Simulation summary

polar orthorhombic (Pca21) HfO2 with La on 6.25% of the cation sites and compensating vacancies on 1.56% of the O sites, with the dopants filling adjacent cation planes in turn, normal to the polar phase's c axis, stress-free, Hf30La2O63 cell by DFT-LDA → εr^S (static, mean) 22.0, εa at fixed strain (static, long axis) 19.9, b-axis static k value at fixed strain 23.5, static dielectric constant along the polar c axis at fixed strain 22.5
anatase TiO2 with 1 La for Ti and 1 V for Ti in 16 formula units, lowest arrangement found, stress-free, space group P1, the ideal anatase cell's axes a ≤ b, single domain at 0 K and fixed strain by DFT-LDA (remark: the same calculation in r2SCAN+rVV10 missed its lab check; the cell is polar, so this may be a frozen ferroelectric's response) → mean static relative permittivity 61.2, total (electronic + ionic) dielectric constant along a 115, static relative permittivity along the b axis 39.7, static permittivity εc 29.3
monoclinic (P21/c) HfO2 with Ca on 3.12% of the cation sites, compensating vacancies on 1.56% of the O sites and uncompensated vacancies on 3.12% of the O sites, stress-free, one quasi-random Hf31CaO61 cell by r²SCAN (remark: not checked against measurements; the gap is narrow, which makes responses unsure; only r2SCAN+rVV10 found the lowest electronic state) → εr^S (static, mean) 23.8, average high-frequency dielectric constant ε∞ 5.83, minimum principal value of the static relative permittivity tensor at fixed strain 15.4, median principal value of the static relative permittivity tensor, constant strain 19.9, highest principal static relative permittivity at constant strain 36.2
tetragonal P42/nmc ZrO₂ with Ca substituting 6.25% of the cation sites and charge-compensating vacancies on 3.12% of the O sites, clamped to the polar phase's (001) plane at 0% biaxial strain, in its own lowest orientation, one quasi-random Zr30Ca2O62 cell by r²SCAN (remark: the same calculation in r2SCAN+rVV10 missed its lab check; the tetragonal cell is distorted, and is tetragonal only on average) → εr^S (static, mean) 33.1, static relative permittivity perpendicular to the film (constant strain, fourfold axis normal to the film) 30.0, minimum principal value of the static relative permittivity tensor at fixed strain 28.0, median principal value of the static relative permittivity tensor, constant strain 31.7, highest principal static relative permittivity at constant strain 39.7
tetragonal (P42/nmc) HfO2 with Y on 6.25% of the cation sites, Ce on 3.12% of the cation sites and compensating vacancies on 1.56% of the O sites, stress-free, one quasi-random Hf29Y2CeO63 cell by r²SCAN (remark: the same calculation in r2SCAN+rVV10 missed its lab check; the tetragonal cell is distorted, and is tetragonal only on average; linear only in small fields) → εr^S (static, mean) 33.4, minimum principal value of the static relative permittivity tensor at fixed strain 20.4, median principal value of the static relative permittivity tensor, constant strain 37.5, highest principal static relative permittivity at constant strain 42.2
Tm-doped monoclinic Hf₀.₅Zr₀.₅O₂ (P21/c) with Tm on 12.5% of cation sites and charge-compensating vacancies on 3.12% of O sites, stress-free, one quasi-random Hf14Zr14Tm4O62 cell by DFT-LDA → εr^S (static, mean) 17.9, minimum principal value of the static relative permittivity tensor at fixed strain 15.4, median principal value of the static relative permittivity tensor, constant strain 18.2, highest principal static relative permittivity at constant strain 20.0
tetragonal (P42/nmc) HfO2 with Tm on 6.25% of the cation sites and compensating vacancies on 1.56% of the O sites, stress-free, one quasi-random Hf30Tm2O63 cell by DFT-LDA (remark: the same calculation in r2SCAN+rVV10 missed its lab check; linear only in small fields; functionals disagree widely) → εr^S (static, mean) 42.4, minimum principal value of the static relative permittivity tensor at fixed strain 21.2, median principal value of the static relative permittivity tensor, constant strain 50.3, highest principal static relative permittivity at constant strain 55.6
tetragonal P42/nmc ZrO₂ with Sc substituting 12.5% of the cation sites and charge-compensating vacancies on 3.12% of the O sites, clamped to the polar phase's (111) plane at 0% biaxial strain, in its own lowest orientation, one quasi-random Zr28Sc4O62 cell by r²SCAN (remark: the same calculation in r2SCAN+rVV10 missed its lab check) → εr^S (static, mean) 44.6, static κ normal to the film at fixed strain, fourfold axis about 55° off the film normal 40.3, minimum principal value of the static relative permittivity tensor at fixed strain 21.0, median principal value of the static relative permittivity tensor, constant strain 53.2, highest principal static relative permittivity at constant strain 59.6
Tb-doped monoclinic Hf₀.₅Zr₀.₅O₂ (P21/c) with Tb on 6.25% of cation sites and charge-compensating vacancies on 1.56% of O sites, stress-free, one quasi-random Hf15Zr15Tb2O63 cell by HSE → εr^S (static, mean) 17.9, minimum principal value of the static relative permittivity tensor at fixed strain 15.5, median principal value of the static relative permittivity tensor, constant strain 18.4, highest principal static relative permittivity at constant strain 19.9
HfO₂ (polar orthorhombic, Pca2_1) co-doped with Al on 6.25% and Gd on 6.25% of cation sites, with charge-compensating vacancies on 3.12% of the O sublattice, stress-free, one quasi-random Hf28Al2Gd2O62 cell by GGA-PBEsol (remark: the polar phase is strongly distorted) → εr^S (static, mean) 29.4, εa at fixed strain (static, long axis) 20.5, b-axis static k value at fixed strain 30.6, static dielectric constant along the polar c axis at fixed strain 37.0
Hf₀.₅Zr₀.₅O₂:Y,V (9.38 and 9.38 cat%, respectively) in the monoclinic P21/c phase, stress-free, one quasi-random Hf13Zr13Y3V3O64 cell by HSE → εr^S (static, mean) 21.4, minimum principal value of the static relative permittivity tensor at fixed strain 16.7, median principal value of the static relative permittivity tensor, constant strain 22.3, highest principal static relative permittivity at constant strain 25.3
tetragonal P42/nmc ZrO₂ with Gd substituting 12.5% of the cation sites and charge-compensating vacancies on 3.12% of the O sites, clamped to the polar phase's (001) plane at +2% biaxial strain, in its own lowest orientation, one quasi-random Zr28Gd4O62 cell by DFT-LDA (remark: the same calculation in r2SCAN+rVV10 missed its lab check; the tetragonal cell is distorted, and is tetragonal only on average) → εr^S (static, mean) 26.6, strain-clamped static relative permittivity normal to the film, fourfold axis perpendicular to the film normal 29.1, minimum principal value of the static relative permittivity tensor at fixed strain 21.3, median principal value of the static relative permittivity tensor, constant strain 27.5, highest principal static relative permittivity at constant strain 31.1
tetragonal P42/nmc Hf₀.₂₅Zr₀.₇₅O₂ with Ga substituting 12.5% of the cation sites and charge-compensating vacancies on 3.12% of the O sites, stress-free, one quasi-random Zr21Hf7Ga4O62 cell by DFT-LDA (remark: the same calculation in r2SCAN+rVV10 missed its lab check; the tetragonal cell is distorted, and is tetragonal only on average) → εr^S (static, mean) 32.7, minimum principal value of the static relative permittivity tensor at fixed strain 24.5, median principal value of the static relative permittivity tensor, constant strain 29.0, highest principal static relative permittivity at constant strain 44.7
HfO₂:Al,Mo (6.25 and 3.12 cat%, respectively) in the monoclinic P21/c phase, stress-free, one quasi-random Hf29Al2MoO64 cell by HSE → εr^S (static, mean) 17.9, minimum principal value of the static relative permittivity tensor at fixed strain 14.9, median principal value of the static relative permittivity tensor, constant strain 18.3, highest principal static relative permittivity at constant strain 20.5
anatase TiO₂ co-doped with 1 In and 1 V on Ti sites per 16 formula units, lowest arrangement found, stress-free, space group P1, the ideal anatase cell's axes a ≤ b, single domain at 0 K and fixed strain by r²SCAN+rVV10 with PBEsol's Born charges and ε∞ (remark: this method missed its lab check; the cell is polar, so this may be a frozen ferroelectric's response) → mean static relative permittivity 56.4, total (electronic + ionic) dielectric constant along a 92.8, static relative permittivity along the b axis 47.7, static permittivity εc 28.8
HfO₂:Ca,Nb (6.25 and 12.5 cat%, respectively) in the monoclinic P21/c phase, stress-free, one quasi-random Hf26Nb4Ca2O64 cell by r²SCAN+rVV10 → εr^S (static, mean) 18.7, minimum principal value of the static relative permittivity tensor at fixed strain 15.1, median principal value of the static relative permittivity tensor, constant strain 19.7, highest principal static relative permittivity at constant strain 21.4
Gd-substituted polar orthorhombic Hf₀.₇₅Zr₀.₂₅O₂ with Gd on 12.5% of cation sites and 3.12% of the O sites vacant to compensate it, stress-free, one quasi-random Hf21Zr7Gd4O62 cell by DFT-LDA → εr^S (static, mean) 23.3, εa at fixed strain (static, long axis) 20.4, b-axis static k value at fixed strain 23.9, static dielectric constant along the polar c axis at fixed strain 25.7
Ruddlesden-Popper Sr5Ti4O13 with 2 Ba for Sr in 2 formula units, lowest arrangement found, stress-free, space group Cm, the ideal Ruddlesden-Popper cell's axes a ≤ b, single domain at 0 K and fixed strain by r²SCAN+rVV10 with PBEsol's Born charges and ε∞ (remark: this method missed its lab check; a very soft mode makes the permittivity uncertain along one axis; functionals disagree on whether it's polar; the cell is polar, so this may be a frozen ferroelectric's response) → mean static relative permittivity 296, total (electronic + ionic) dielectric constant along a 417, static relative permittivity along the b axis 417, static permittivity εc 53.6
P21/c monoclinic HfO₂ in which N occupies 1.56% and H occupies 1.56% of the anion sites, stress-free, Hf32O62NH cell by DFT-LDA → εr^S (static, mean) 17.4, minimum principal value of the static relative permittivity tensor at fixed strain 14.4, median principal value of the static relative permittivity tensor, constant strain 18.1, highest principal static relative permittivity at constant strain 19.6
ZrO₂ (polar orthorhombic, Pca2_1) co-doped with La on 6.25% and Sc on 6.25% of cation sites, with charge-compensating vacancies on 3.12% of the O sublattice, stress-free, one quasi-random Zr28La2Sc2O62 cell by DFT-LDA (remark: a more distorted form of the stress-free polar phase is lower) → εr^S (static, mean) 26.3, εa at fixed strain (static, long axis) 22.0, b-axis static k value at fixed strain 26.2, static dielectric constant along the polar c axis at fixed strain 30.8
monoclinic (P21/c) Hf0.5Zr0.5O2 with N on 3.12% of the anion sites and F on 3.12% of the anion sites, stress-free, one quasi-random Hf16Zr16O60N2F2 cell by r²SCAN+rVV10 → εr^S (static, mean) 18.2, minimum principal value of the static relative permittivity tensor at fixed strain 15.3, median principal value of the static relative permittivity tensor, constant strain 19.1, highest principal static relative permittivity at constant strain 20.1
polar Pca2₁ phase of HfO₂ with 12.5 cat.% La and 6.25 cat.% Mo, stress-free, one quasi-random Hf26La4Mo2O64 cell by r²SCAN+rVV10 → εr^S (static, mean) 25.5, εa at fixed strain (static, long axis) 20.5, b-axis static k value at fixed strain 28.8, static dielectric constant along the polar c axis at fixed strain 27.0
Hf₀.₅Zr₀.₅O₂ in the monoclinic P21/c phase with cation-site fractions of 6.25% Al and 3.12% Ti and a compensating O-site vacancy fraction of 1.56%, stress-free, one quasi-random Zr15Hf14Al2TiO63 cell by GGA-PBEsol → εr^S (static, mean) 19.9, minimum principal value of the static relative permittivity tensor at fixed strain 16.3, median principal value of the static relative permittivity tensor, constant strain 20.3, highest principal static relative permittivity at constant strain 23.1
rutile TiO2 with 1 Er for Ti and 1 interstitial H in 16 formula units, lowest arrangement found, stress-free, space group P1, the ideal rutile cell's axes a ≤ b, single domain at 0 K and fixed strain by GGA-PBEsol (remark: the same calculation in r2SCAN+rVV10 missed its lab check; the rutile cell can't hold a distortion that may lower it; the cell is polar, so this may be a frozen ferroelectric's response; undoped rutile TiO2 comes out much too soft) → mean static relative permittivity 248, total (electronic + ionic) dielectric constant along a 180, static relative permittivity along the b axis 238, static permittivity εc 327